Calculated properties

monoclinic hafnium oxide (P21/c), hafnium vacancy defect (VHf), M_tot = 1 μ_B at q = +1, M_tot = 0 μ_B at q = 0; r2SCAN meta-GGA (remark: the same atoms are lower as another defect; such energies were too low in their lab check); vertical emission energy for recombination of a conduction band electron with the defect in charge state +1 3.28 eV